DFT results

We ran RPBE//rev-vdW-DF2 on BI₃* → BI₂* + I* on Mo(111) (remark: no saddle was found on the path; a reactant or product has no intact minimum; further bonds break past the saddle; the top lies below the separated reactants or products) and found that its activation energy along the proposed path, from the adsorbed reactant is -0.01 eV and its apparent activation energy along the proposed path, relative to the reactant in the gas phase is -0.93 eV.